Formula  Symmetry  Case  Functional  Result
ScAu2In  P4/mmm  (001) surface, slab: large  the study of adsorption in BEEF-vdW (on RPBE's structures)  BEEF-vdW ensemble uncertainty in the H adsorption energy 0.11 eV; BEEF-vdW ensemble uncertainty in the S adsorption energy 0.14 eV; BEEF-vdW ensemble uncertainty in the adsorption energy difference between H and S 0.19 eV
Ti2Al2N  P-3m1  -  DFT-PBEsol  calculated density 4.02 g/cm^3; decomposition energy ΔEd (compound minus competing phases) 103 meV/atom; electronic density of states at the Fermi level N(EF) 0.69 per eV per atom